Computed values

r2SCAN on HSE06 geometries predicts that substitutional Pd on the Si site (Pd_Si) in 4H-SiC (4H polytype, charge 0, spin 1, on the hexagonal site of Si, about Cs symmetry, nucleus: C with 4 Si at 1.88 to 1.89 Å, 4.76 Å from the atom with the most spin, mean of 3 alike) (remark: the ground state is unsure; in a test radical the isotropic part was over 25% off the all-electron value) has an isotropic ¹³C hyperfine coupling constant of 8.39 MHz and an axial component b of the carbon-13 hyperfine tensor (A∥ = a + 2b) of 1.53 MHz.